Computed values

- amorphous SiO2 with 4.1 Si-CH3 groups/nm², O atom (in C11H20O2; bonded to C, and to Si of the surface; accepting an H bond from O) of reacted 2,2,6,6-tetramethyl-3,5-heptanedione (enol) (turned into C12H23O2 (with CH3 from the slab, on Si)), surface coverage 0.34 nm⁻²: PBEsol ΔSCF on r²SCAN+rVV10 geometries (remark: its lab check passed, but had no case like this; one small patch, and a learned potential made the glass; other products may be lower) binding energy E_b of the oxygen 1s level with respect to the vacuum level of the surface without adsorbates (calibrated to one measured line) 537.21 eV, O 1s relative binding energy (substrate line set to zero) -0.09 eV